| Compound | Case | Theory | Remark | Result |
|---|---|---|---|---|
| W_Al substitutional defect at the Al$_{3}$Sc(111)/Ru(0001) coincidence-lattice interface | lowest-energy site, 1 solute per 0.87 nm², 3:13 coincidence of surface cells, 16.1° rotation, Ru strained 2.7% and 2.7% | DFT (r2SCAN) | an idealized interface, with no sites tried inside the Ru | shortest W-Al distance from the solute 2.76 Å; shortest W-Sc distance from the solute 2.84 Å; Bader charge of the W solute -1.95 e; Voronoi volume of the W solute 16.2 Å³ |
| tungsten on Sc sites in the Al$_{3}$Sc(111) / N-terminated TiN(111) coincidence interface | lowest-energy site, one solute atom per 0.87 nm², 1:4 surface unit cell match, twist angle 0°, TiN strain -3.4% and -3.4% | DFT (r2SCAN) | an idealized interface, with no sites tried inside the TiN | shortest W-Al distance from the solute 2.79 Å; Bader charge of the W solute -2.65 e; Voronoi volume of the W solute 16.3 Å³ |